Computed values

At the GGA-PBEsol level, a freestanding sheet of ScInS3 shows an electron affinity χ of 4.67 eV. At the GGA-PBEsol level, a Zn3SeTe2(10-10) slab in P63mc, hexagonal (7.2 Å thick film) shows an electron affinity χ of 3.71 eV. At the GGA-PBEsol level, a Hg4ZnSe2Te3(11-20) slab in R3m, rhombohedral (4.4 Å thick film) shows an electron affinity χ of 3.81 eV. At the r2SCAN+D3(BJ) level, a freestanding sheet of ordered WS0.5Te1.5 in Pm, monoclinic (1-layer-thick film) (remark: doubtful) shows an electron affinity χ of 4.78 eV. At the r²SCAN level, the Si_Te× defect in a sheet of YSiTe3 (40 atoms per supercell) shows an electron affinity χ of 4.81 eV. According to GGA-PBEsol, an InGa3Al2P6(100) slab in C2, monoclinic (17.6 Å thick film) has an electron affinity χ of 4.42 eV. According to GGA-PBEsol, the Se_Te defect (site 2 of 3) in a sheet of ordered MoS0.5Te1.5 (1 out of 18) (remark: doubtful) has an electron affinity χ of 4.11 eV. According to GGA-PBEsol, a freestanding sheet of RhTeBr has an electron affinity χ of 4.32 eV.